First-principles data

Task: estimate the hybrid DFT (HSE06) result for a Si dangling bond (backed by three C) with B in place of the Si near the interface of nitrided SiO2 on the polar faces of 4H-SiC (0.7 Å from interface 1 into the 4H-SiC, Si-face (0001) 4H-SiC in contact with nitrided SiO₂) (remark: one site in one model).
Answer: net magnetic moment (spin only) in charge state -2 0.00 Bohr magnetons, nearest-neighbour distance of the B atom (B–C), q = -2 1.694 angstrom and IAO partial charge on B (charge state -2) -0.25 e

Task: estimate the HSE06 on r²SCAN geometries result for an O atom (neighbours In at 2.09 Å (which has 6 O), In at 2.19 Å (6 O), In at 2.20 Å (6 O), In at 2.30 Å (5 O); 2.88 Å from the defect) at an O vacancy (charge +2; the missing O was bonded to 4 In; nearest metals In at 1.8 Å, In at 2.3 Å, In at 2.5 Å, In at 2.8 Å and Ga at 3.5 Å) in amorphous InGaO_x (In/Ga = 2/1) (remark: such values missed their lab check; a learned potential made the glass; includes a lasting rearrangement of the glass).
Answer: ¹⁷O quadrupole coupling constant (C_Q) -2.55 MHz and EFG asymmetry parameter η 0.71

Task: estimate the PBE0-D3(BJ) on r²SCAN+rVV10 geometries result for the reaction Zn-O + NH3 → Zn-NH2 + H-O of one molecule with one Zn-O bond in InGaZnO₄ in the amorphous state (one 1.97-Å bond chosen as typical, the Zn under attack bonded to 5 O, the departing O to 1 Ga, 1 Zn and 1 In at 99° and 126° to that bond) (remark: barely checked against measurements; a learned potential made the glass; other bonds change too; probably about 0.2 eV too low, to judge by coupled cluster on molecules; the search is unsure in glasses with a metal; includes the molecule's move from another atom, where it may react more easily; the attacked bond doesn't fully break).
Answer: ΔE‡ relative to the molecule's lowest minimum beside the bond 1.19 eV

Task: estimate the r²SCAN+rVV10 result for the band of the Si-O stretch of OH bonded to Si (mixed with the Si-O stretch of O bonded to Hf and Si; the higher in wavenumber of 2 such; one mode per cell) at the reacting site after the step O-H* + O-HfCl3* → (O)2HfCl2* + HCl (earlier: HfCl4 binds at O-H and loses Cl as HCl) on a-SiO₂ with 4.1 surface OH sites per nm² (1.5 nm² surface cell) (remark: one small patch, and a learned potential made the glass; the product may have lower forms).
Answer: bond length averaged over the stretching bonds 1.606 angstrom, k∥ (Cartesian, interatomic, along the bond) 29.6 eV/Å² and weight of the assigned motion in the band 44 %

Task: estimate the LDA on r²SCAN+rVV10 geometries result for a shorted Hf₀.₅Zr₀.₅O₂ FeCAP (Pca21 phase, (001) orientation) with RuAl(110) on both sides (8 cation planes thick, ordered alloy, CsCl-type RuAl strained to fit the film, abrupt single-domain model, polarization counted from cubic fluorite, with 1/2 O added and 1/2 H added for each outermost cation at its top interface, polarized toward the top interface) (remark: not checked against measurements; includes any change in the interface's reconstruction).
Answer: energy change from the stoichiometric interface relative to O₂ and H₂ at 0 K, uncorrected -4.89 eV per OH added

Task: estimate the r²SCAN+rVV10 result for a substrate-free HfO₂ film 8 cation layers thick, cut parallel to the (1̄01) plane of the monoclinic P21/c crystal (H₂O coverage of 5 per 35 Å² on each side) (remark: not checked against measurements; some molecules are loosely bound and turn easily; sensitive to the arrangement of H).
Answer: abs. face-to-face vacuum-level offset 0.00 eV

Q: What does transition-state theory on HSE06-D3(BJ)//r²SCAN+rVV10 with a ωB97M-V cluster correction give for the etch step Cl(g) → Cl (on the site's own Si), with the surface's Ge-Si parted (the first reaction of Cl• near the Si-Si back bond of (*Ge)(*Si)SiCl2; once the site has reacted with 1 Cl2; Ge in place of one of the site's Si neighbours) on Si(100)(2×1) with two Cl atoms per dimer (one on each Si) (cell area 1.18 nm²) (remark: r2SCAN+rVV10 missed its lab check on barriers; another bond may react more easily; includes the strain of a crowded layer; its electronic state is in doubt; semilocal DFT tends to lower or remove radicals' barriers; without the halogen atom's spin-orbit coupling)?
A: The base-10 logarithm of the reaction rate in s⁻¹ per unoccupied site, starting from the gaseous reactant at 1 Torr and 600 °C is 4.8.

Task: estimate the HISS result for substitutional Au on the Al site in corundum (alumina) (overall spin moment 1 μB when the defect charge is -1, 0 μB when it is -2) (remark: such values missed their lab check).
Answer: ΔE_rel at q = -1, initial geometry q = -2 1.59 eV, HR factor, q = -1, starting at the q = -2 geometry 67, effective phonon frequency ħΩ for charge state -1 in the -1/-2 configuration coordinate diagram 19 meV, ΔE_rel at q = -2, initial geometry q = -1 1.91 eV, HR factor, q = -2, starting at the q = -1 geometry 88 and effective phonon frequency ħΩ for charge state -2 in the -1/-2 configuration coordinate diagram 18 meV

Task: estimate the DD-PBE0 on HSE06 geometries result for the complex formed by substitutional N on the O site and an O vacancy defect in bixbyite yttrium oxide (charge +2, spin 1/2, about C1 symmetry, nucleus: N with 4 Y at 2.21 to 2.89 Å, part of the defect and with the most spin).
Answer: ¹⁴N isotropic hyperfine coupling constant 14.9 MHz, ¹⁴N dipolar HFCC A_dip (A∥ = A_iso + 2A_dip) 36.1 MHz, ¹⁴N quadrupole coupling constant e²qQ/h 6.26 MHz and local spin population from Voronoi analysis 0.876 electrons

Q: What does rev-vdW-DF2 on r²SCAN+rVV10 geometries give for the reaction B-N + CH3OH → B-OCH3 + H-N of one molecule with one B-N bond in amorphous SiBCN with 8% H (modelled as Si28B24N54C8H10) (at one 1.44 Å bond picked as typical, with the attacked B bonded to 2 N and 1 C, and the leaving N to 2 B and 1 Si at angles of 117° and 121° to the bond) (remark: the same calculation in r2SCAN+rVV10 missed its lab check on reaction energies; the glass is a bond-switching model; this glass's gap and easiest reactions may be those of defects; the attacked bond doesn't fully break; counted from a lower form of the glass)?
A: The product-state energy with the free molecule plus empty glass as the zero of energy (negative = more stable) is 0.28 eV.

Task: estimate the rev-vdW-DF2 result for the reaction Si2H6* → 2 SiH3* on Ni-terminated δ-Ni2Si(100) (axes b < a < c) precovered with 2.9 PF3 per nm² (supercell area of 1.05 nm²) (remark: this method missed its lab check on clean surfaces' barriers; the layer rearranges into a higher form than its reference, and a lower one may exist; the barrier may be too high, as the path starts above the reactants' lowest state; the saddle has no imaginary mode on a rigid slab; the barrier may be too low, as DFT didn't follow the whole path; an earlier saddle may be higher).
Answer: reverse Ea relative to isolated adsorbed products 1.44 eV

Task: estimate the DFT (r2SCAN) result for a Zn atom (bonded to 5 O; to 4 O without the defect; 3.66 Å from the defect) at an O vacancy with one H 3.7 Å away (charge +1; as H on metal; the missing O was bonded to 3 In and 1 Zn; the metals nearest to the vacant site are Zn at 1.6 Å, In at 2.1 Å, In at 2.6 Å, Zn at 3.0 Å and In at 3.0 Å) in non-crystalline In–Ga–Zn oxide with [In]:[Ga]:[Zn] = 5:1:3 (remark: not checked against measurements; a learned potential made the glass; without the cell's charged background, about 0.2 eV higher per unit of positive charge; with the core hole its sign may differ).
Answer: initial-state Zn 1s core-level binding energy shift relative to the Zn average in the defect-free film 0.20 eV and Zn 1s BE shift (initial state only, same atom, defective minus pristine) -0.05 eV

Task: estimate the rev-vdW-DF2 result for subsurface interstitial O under the Al-terminated γ-TiAl(110) surface (indices of the four-atom cell, the most weakly bound atom of an adsorbed layer of 10.2 O atoms/nm² (7 per cell), with the others left on the surface, most stable site up to 2.15 Å deep) (remark: this method missed its lab check on pure metals; metastable, as a structure with another adatom moved lies lower).
Answer: energy referenced to oxygen adsorbed on the surface 0.30 eV

Q: What does PBEsol ΔSCF on HSE06 geometries give for an Al atom (bonded to 5 O at 1.84 to 1.93 Å; 4.0 Å from the defect's centre; 5.0 Å into the amorphous Al2O3 from the other interface) at interstitial H (charge +1; 4.9 Å into the amorphous Al2O3 from the interface) in a stack of amorphous HfO₂ on an amorphous Al₂O₃ substrate (remark: atoms' shifts narrowly missed their lab check; one small model of the interface; the frozen core made Al's shifts 12% off in test molecules)?
A: The Al 2p binding energy shift with respect to the same atom without the defect is 0.67 eV, the ΔEB^initial(Al 2p) vs. the same atom without the defect is 0.72 eV and the core-hole screening contribution to the Al 2p shift with respect to the same atom in the absence of the defect is -0.05 eV.

Task: estimate the RPBE + transition-state theory with a kT/h prefactor result for a Ga dangling bond (backed by three As) near the interface of Al2O3 on In0.5Ga0.5As(110) (1.2 Å into the In0.5Ga0.5As from interface 1, the upper (110) face of In0.5Ga0.5As against Al2O3, total charge 0, reaction: Ga-H → bare Ga + H in a nearby bond) (remark: one path at one site in one model; the bonds that change differ from those named; an end point may not be fully relaxed; the path dips below its end; not checked against measurements).
Answer: log10 of the ZPE-corrected reverse rate constant in s⁻¹ at 125 °C 8.6 and log10 of the ZPE-corrected reverse rate constant in s⁻¹ at 400 °C 10.6

Task: estimate the rev-vdW-DF2 result for the band of the symmetric C-H stretch of CH3 bonded to Ir (one mode per cell) at the reacting site after the step Pt(MeCp)Me3 → Pt(MeCp)Me2* + Me* on pristine Ir(111) slab (1.0 nm² surface cell) (remark: other bonds also changed, which the equation doesn't show; the product may have lower forms).
Answer: bond length averaged over the stretching bonds 1.102 angstrom

Q: What does DFT (r2SCAN) give for an O atom (bonded to 1 In and 2 Ga; 2.68 Å from the defect) at interstitial H (charge -1; as H on metal; nearest metals In at 1.8 Å, In at 2.0 Å, Ga at 3.2 Å, Zn at 3.3 Å and Ga at 3.5 Å) in amorphous In-Ga-Zn oxide (In:Ga:Zn = 3:1:1) (remark: such values missed their lab check; a learned potential made the glass; usually not the lowest form at this charge)?
A: The ¹⁷O quadrupole coupling constant (C_Q) is 5.66 MHz and the EFG asymmetry parameter η is 0.60.

Q: What does DFT (LDA) give for an antiparallel bilayer of Bi2Te3 midway between AbCaB CbAcB and AbCaB AcBaC stacking (sites lettered from the bottom, anions in capitals) (remark: not checked against measurements)?
A: The energy relative to AbCaB CbAcB stacking is 43.90 meV per unit cell and the vertical distance between the nearest atomic planes of adjacent layers is 2.907 angstrom.

Q: What does LAK on r²SCAN geometries give for an O atom (bonded to 2 In and 1 Ga; 3.48 Å from the defect) at an O vacancy with one H 2.6 Å away (charge -1; as H on metal; the missing O was bonded to 2 In and 1 Ga; the metals nearest to the vacant site are Ga at 1.6 Å, In at 1.9 Å, In at 2.0 Å, Ga at 3.6 Å and In at 3.7 Å) in amorphous InGaO_x (In/Ga = 1/1) (remark: such values missed their lab check; a learned potential made the glass; metals trap two of the electrons, and in HSE06 such forms are almost never as stable as charge +1)?
A: The ¹⁷O quadrupole coupling constant (C_Q) is 6.12 MHz.

Q: What does hybrid DFT (HSE06) give for the complex formed by substitutional Al on the Hf site and substitutional Ti on the Hf site in HZO in Pc, No. 7 (ordered phase of the alloy, minimum-energy defect configuration at each q) (remark: the pair may not be bound; the supercell may bias an open shell's anisotropy; not checked against measurements)?
A: The Fermi level above EV at which the stable charge state changes between -2 and -3, for a hydrostatic volume change of -1.5% is 5.303 eV, the Fermi level above EV at which the stable charge state changes between -2 and -3, for a hydrostatic volume change of +1.5% is 5.173 eV, the CTL (-2/-3) referenced to the valence band edge, -2% in-plane biaxial strain on (001) is 5.347 eV, the CTL (-2/-3) referenced to the valence band edge, +2% in-plane biaxial strain on (001) is 5.198 eV, the CTL (-2/-3) referenced to the valence band edge at -1% strain, uniaxial loading along [100] is 5.209 eV and the CTL (-2/-3) referenced to the valence band edge at +1% strain, uniaxial loading along [100] is 5.260 eV.

Task: estimate the harmonic transition-state theory on rev-vdW-DF2 result for the reaction Al(Me-amd)I2* → AlI2* + Me-amd* on Al/Cu-terminated θ-CuAl2(101) (Me-amd: N,N'-dimethylacetamidinate) (remark: this method missed its lab check on barriers).
Answer: log10 k_fwd (s⁻¹) at 200 °C 9.0, log10 k_fwd (s⁻¹) at 300 °C 9.8, log10 k_fwd (s⁻¹) at 400 °C 10.4 and log10 of the fraction of gas-phase collisions with the surface that lead to reaction at 300 °C 0.0

Q: What does hybrid DFT (HSE06) give for O-vacancy defect in amorphous In₂O₃ (averaged over 13 O sites, each coordinated by 3 In) (remark: a learned potential made the glass; not checked against measurements)?
A: The minimum one-hop energy barrier for vacancy migration, charge +2 is 0.70 eV.

Task: estimate the ωB97M-V//ωB97X-D3(BJ) result for the gas-phase dissociation MoCl4(thf)2⁺ → MoCl4(thf)⁺ + THF (thf: tetrahydrofuran) (remark: not checked against measurements; far from the other functionals).
Answer: dissociation energy D_0 1.36 eV

Q: What does RPBE give for a Si dangling bond back-bonded to three Si atoms near the HfO₂/Si(001) interface (0.6 Å into the Si from interface 1, the upper (001) face of Si against HfO2, total charge 0, reaction: Si• + NH3 → Si-NH2 + H) (remark: one path at one site in one model; the bonds that change differ from those named; the released atom ends up bonded, not free; the products have a lower arrangement; not checked against measurements)?
A: The EFS − E(DB⁰) − E(NH₃, gas) is 1.54 eV.